Computed values

At the rev-vdW-DF2//r2SCAN+rVV10 level, the reaction O-H* + GaCl3 → O-GaCl2* + HCl at a full inhibitor layer of (dimethylamino)trimethylsilane (bound by SiMe3(NMe2) + H* → SiC3H9* + C2H7N; 2.5 per nm²), less one molecule per cell, on amorphous HfO2 surface with an OH density of 6.7 nm⁻² (1.19 nm² cell) (remark: not checked against measurements; from a constrained structure, not a true saddle; one patch of a glass that a learned potential made; the true top may be higher) shows a transition-state energy relative to the separated reactants of -0.99 eV and an increase in TS energy caused by the inhibitor, relative to the uninhibited surface, each at its best site of -0.08 eV.